formula & system & method & remark & smallest-magnitude ¹¹B A-tensor principal component [MHz] & ¹¹B principal hyperfine component A$_2$ (intermediate in magnitude) [MHz] & boron-11 HFC principal value (largest in magnitude) [MHz] & core contribution to A$_{iso}$(¹¹B) [MHz] \\
\hline
h-BN & V$_{N}$-C$_{N}$, at the measured lattice, charge +1, spin 1/2, about Cs symmetry, nucleus: B with 2 N at 1.43 to 1.44 Å and 1 C at 1.54 Å, 1.54 Å from the atom with the most spin & hybrid DFT (HSE06) & in a test radical the isotropic part was over 25% off the all-electron value & -16.2 & -16.9 & -21.7 & -0.18 \\